Simulation summary

- ferroelectric Pca2_1 Hf<sub>0.5</sub>Zr<sub>0.5</sub>O<sub>2</sub>(001) film sandwiched between W(110) electrodes under short-circuit conditions, 8 cation planes thick, ordered alloy, bcc W strained to fit the film, abrupt single-domain model, polarization counted from cubic fluorite, with Sr in place of all the outermost cations and 1 O removed for each outermost cation at its top interface, polarized away from the top interface, at the interface that the polarization points away from: r2SCAN+rVV10 (remark: not checked against measurements; the film reconstructed here) O(film)–W(electrode) contacts per unit interface area 12.6 per nm², minimum O(film)–W(electrode) interatomic distance d<sub>min</sub> 1.85 Å, average O(film)–W(electrode) contact distance 2.13 Å, Sr(film)–W(electrode) contacts per unit interface area 27.8 per nm², minimum Sr(film)–W(electrode) interatomic distance d<sub>min</sub> 3.27 Å, average Sr(film)–W(electrode) contact distance 3.70 Å
- ferroelectric Pca2_1 HfO<sub>2</sub>(001) film sandwiched between W(110) electrodes under short-circuit conditions, 8 cation planes thick, bcc W strained to fit the film, abrupt single-domain model, polarization counted from cubic fluorite, with 1 O added for each outermost cation at its top interface, polarized toward the top interface, at the interface that the polarization points away from: r2SCAN+rVV10 (remark: not checked against measurements) O(film)–W(electrode) contacts per unit interface area 19.1 per nm², minimum O(film)–W(electrode) interatomic distance d<sub>min</sub> 2.06 Å, average O(film)–W(electrode) contact distance 2.18 Å, Hf(film)–W(electrode) contacts per unit interface area 29.3 per nm², minimum Hf(film)–W(electrode) interatomic distance d<sub>min</sub> 2.92 Å, average Hf(film)–W(electrode) contact distance 3.45 Å